Within optB88-vdW, Pd2 Pt3 Te1 in C2/m (remark: doubtful: the average over energy may be far from the value at the Fermi level itself, and can even change the other way) is found to have a density of states within about 0.4 eV of the Fermi level of 0.719 states/eV per atom.
A nitrogen atom occupying an oxygen lattice site (N(O)) (site 4 of 4) in Ba2 O9 V5 in P4/mmm (1 out of 18) was studied in PBEsol, where its density of states within about 0.4 eV of the Fermi level equals 0.379 states/eV per atom.
Within BEEF-vdW, Zr substituting for Hf (next to 6 N) in Hf2VCN2 in P3m1 (1 in 8) (remark: doubtful: the cells may differ in a second way, such as a distortion that only some of them made, so their differences needn't come from the stated change) is found to have a density of states within about 0.4 eV of the Fermi level of 0.386 states/eV per atom.
Neutral interstitial lithium (Liᵢ) in Ag1 Al1 Si1 Te4 in I-4 (35-atom host supercell, chemical potentials taken from the elemental phases) was studied in r²SCAN, where its defect formation energy equals -0.04 eV.
The (100) surface of Be4B in P4/nmm (8.3 Å film) was studied in r²SCAN, where its density of states within about 0.2 eV of the Fermi level equals 0.171 states/eV per atom.
The (100) surface of FePd2Ni5 in I4/mmm (3.6 Å film) was studied in PBEsol+SOC, where its work function equals 5.04 eV.
The (010) surface of La6GeTe5 in C2/m (13.5 Å film) was studied in r²SCAN+rVV10 (remark: doubtful: it includes the strain energy of another functional's geometry), where its surface energy equals 0.83 J/m².
Within PBEsol, a gold atom occupying a platinum lattice site (Au(Pt)) in Pt1 Rh1 Si1 in F-43m (1 out of 8) is found to have a substitution energy of 0.97 eV.
A cobalt atom occupying a vanadium lattice site (Co(V)) in α-Zn₃V₂O₈ (1 out of 4) was studied in HSE06, where its theoretical gap between filled and empty levels equals 1.269 eV, its net spin moment of the cell equals 4 μB and its largest spin moment on one atom equals 2.571 μB.
Within r²SCAN-L, a neutral strontium vacancy defect (Vac(Sr)) (14-fold site) in Al6 Sr5 in P-6m2 (aluminum-rich, 33 atoms/cell) (remark: doubtful: it includes the strain energy of another functional's geometry) is found to have a defect formation energy of 0.80 eV.
Within r²SCAN-L, a neutral nickel vacancy defect (Vac(Ni)) in Co1 Ni2 Si4 Ti2 in P-3m1 (simulation box of 36 atoms) is found to have a density of states within about 0.4 eV of the Fermi level of 0.495 states/eV per atom.
Within r²SCAN, a neutral Bi vacancy in La4BiAs2Te in P2/m (32-atom cell) is found to have a mean outward shift of the defect site's first shell of neighbours of 0.027 Å and a largest shift of a host atom of 0.058 Å.
Within r²SCAN, B1 Cs3 P2 in C2/c is found to have a shortest distance between two atoms of 1.769 Å.
Within HSE06, a (10-11) slab of Al1 Ba2 Pt2 in R-3m (15.0 Å slab) is found to have a theoretical band gap of 0.00 eV.
Within SevenNet-l3i5 (machine-learned potential), Ca1 La4 Mg5 in P4/mmm is found to have a lowest optical phonon at the zone centre (negative if imaginary) of 31.94 cm⁻¹.
Within PBEsol, a (110) slab of H6 Ru1 Sr2 in Fm-3m (10.6 Å slab) is found to have an electron affinity of 2.05 eV.